We ran r2SCAN on LaScTa2O8 (C2) (-2% biaxial strain in the (100) plane) and found that its maximum distance from Sc to its first-shell neighbors is 2.557 angstrom and its strain component in the direction normal to (100) is 1.612 %.
We ran r2SCAN on MgSc2HfN4 (P2/m) (+2% uniaxial strain along [100]) and found that its maximum distance from Sc to its first-shell neighbors is 2.296 angstrom and its strain averaged over the two transverse directions is -0.349 %.
We ran r2SCAN on wolframite-type ScNbO4 (P2/c) (+3% biaxial strain in the (001) plane) and found that its maximum distance from Sc to its first-shell neighbors is 2.276 angstrom and its strain component in the direction normal to (001) is -2.527 %.
We ran r2SCAN on orthorhombic Ir2CoScB2 (No. 66) (ε_biax = -2% in the (010) plane) and found that its maximum distance from Sc to its first-shell neighbors is 3.098 angstrom and its strain component in the direction normal to (010) is 1.666 %.
When monoclinic Sc3YO8 (No. 8) (ε_biax = -0.8% in the (010) plane) is calculated with r2SCAN, the maximum distance from Sc to its first-shell neighbors is 2.299 angstrom and the strain component in the direction normal to (010) is 0.901 %.
When monoclinic AlInSc2N4 (No. 12) (uniaxial [100] strain of -2.4%) is calculated with r2SCAN, the maximum distance from Sc to its first-shell neighbors is 2.335 angstrom and the strain averaged over the two transverse directions is 0.481 %.
We ran r2SCAN on monoclinic Sc4PAsBi2 (No. 10) (at 1 GPa) and found that its maximum distance from Sc to its first-shell neighbors is 2.988 angstrom and its volumetric strain is -1.228 %.
We ran r2SCAN on YSc2InN4 (Pmm2) and found that its maximum distance from Sc to its first-shell neighbors is 2.331 angstrom.